compound & symmetry & system & method & remark & result \\
\hline
rutile germanium(IV) oxide & P4$_2$/mnm & Nb atom occupying a Ge lattice site, 1/16 substitution & PBEsol & - & ΔE$_{sub}$ -1.80 eV \\
HgPb2Br4 & C2/m & (001) surface, 14.4 Å film & HSE06 & - & E$_{vac}$ − E$_{VBM}$ 6.92 eV \\
GaRu$_3$Ti$_2$ (10$\bar{1}$0) surface & P$\bar{3}$m1 & film thickness 3.7 Å & r²SCAN+SOC & doubtful: it includes the strain energy of another functional's geometry & surface energy per unit area 2.77 J/m^2 \\
OsTe2 & Pnnm & - & HSEsol & - & calculated energy gap 1.12 eV \\
elemental sulfur & C2/c & - & rev-vdW-DF2 & - & electron effective mass 0.39 m_e \\
RbAgH2Br4 & I222 & (010) surface, 8.1 Å film & HISS & - & E$_{vac}$ − E$_{CBM}$ 2.31 eV \\
Ga$_6$Se$_5$S & Cm & two-dimensional structure, 1-layer-thick film & HISS & - & calculated direct gap E$_g$,dir 3.341 eV \\
Ba2InTe4 & P21/m & Y substituting for Ba (11-fold site), 1 in 8 & r²SCAN+SOC & doubtful: it includes the strain energy of another functional's geometry & ΔE$_{sub}$ 1.22 eV \\
tetragonal MnSe$_{4}$Y$_{2}$ & I4$_{1}$/amd & substitutional indium impurity at the manganese site (In$_{\mathrm{Mn}}$), 1 in every 4 substituted & LDA & doubtful: it includes the strain energy of another functional's geometry & ΔE$_{sub}$ -0.23 eV \\
Ga$_2$Co$_3$Fe & P4/mmm & - & r2SCAN & doubtful: the cells may be in different spin or electronic states, so their differences needn't come from the stated change & avg. NN distance r$_{NN}$ 2.463 Å; separation of the closest pair of atoms 2.447 Å \\
CdAt2 & R-3m & sheet, 2 layers & r²SCAN+D3(BJ) & - & cleavage energy 0.23 J/m^2 \\
Al$_3$PSb$_2$ & P3m1 & Ge atom occupying a P lattice site (site 2 of 2), 1/8 substitution & LDA & - & calculated widest band gap in the vicinity of the Fermi level 0.306 eV; calculated ε(lowest unoccupied) − ε(highest occupied) 0.000 eV \\
BaScB2O6 & R-3 & neutral Sc-on-Ba antisite, 40-atom cell, from the pure elements & r²SCAN+D3(BJ)+SOC & - & E$_{form}$ -0.05 eV \\
Sn$_3$PdPt$_2$La$_2$Ca (110) surface & Amm2 & film thickness 7.9 Å & HSE06 & doubtful: it includes the strain energy of another functional's geometry & surface energy per unit area 1.14 J/m^2 \\
In$_2$Zn$_5$Te$_8$ & I$\bar{4}$m2 & - & HSE06 & - & V/N 31.6 Å3/atom \\
BaIr2In9 & P6/mmm & Co substituting for Ir, 1 in 4 & r2SCAN & - & a-axis lattice constant 8.863 Å; c 4.324 Å; average distance from the impurity site to the 9 nearest atoms 2.741 Å; volumetric strain based on volume per atom -1.322 % \\
tetragonal AlPt$_3$ & P4/mbm & - & EAM (force field) & doubtful & V/N 15.0 Å3/atom \\
In$_5$Te$_2$Se$_2$S (11$\bar{2}$0) surface & R3m & film thickness 8.3 Å & HSE06 & - & density of electronic states g(E) within roughly 0.2 eV on either side of the Fermi level 0.203 states/eV per atom \\
Y2TeS & R3m & (11-20) surface, 9.9 Å film & MACE-MPA-0 (machine-learned potential) & - & surface energy per unit area 0.84 J/m^2 \\
LaFeF6 & Fm-3m & (001) surface, 4.3 Å film & EV93 & - & net spin moment 0.62 μ_B/atom \\
CuTiB (001) surface & Cmcm & film thickness 4.5 Å & LDA & - & density of electronic states g(E) within roughly 0.2 eV on either side of the Fermi level 0.651 states/eV per atom \\
ScZr3O & Pm-3m & - & MACE-MPA-0 (machine-learned potential) & - & V/N 18.8 Å3/atom \\
RuCu8Al3 & P3m1 & - & HSEsol & - & density of electronic states g(E) within roughly 0.4 eV on either side of the Fermi level 0.299 states/eV per atom \\
NbTi$_2$CN$_2$ & I4/mmm & neutral missing Ti atom, supercell of 30 atoms & r²SCAN+rVV10 & - & density of electronic states g(E) within roughly 0.4 eV on either side of the Fermi level 0.302 states/eV per atom \\